Simulation summary

Compound & System & Theory & Remark & O K-edge onset energy (σ = 0.25 Mb) [eV] & Intensity-weighted mean energy of the O K-edge absorption (528–548 eV) [eV] & O K-edge XAS peak position (1st of 3 peaks) [eV] & Position of the 2nd of 3 oxygen K-edge absorption peaks [eV] & E$_{peak}$ (O K-edge absorption, peak 3 of 3) [eV] \\
\hline
amorphous In-Ga-Zn-O (In:Ga:Zn = 1:2:1) & O atom (neighbours Ga at 1.85 Å (which has 4 O), Ga at 1.96 Å (5 O), Zn at 2.08 Å (5 O), In at 2.19 Å (5 O)), quenched structure 2, no defects, broadening of 1 eV, energy axis shifted so the ZnO peak matches experiment & r2SCAN with a full core hole & such values missed their lab check; a learned potential made the glass & 532.66 & 538.97 & 535.2 & 537.6 & 540.9 \\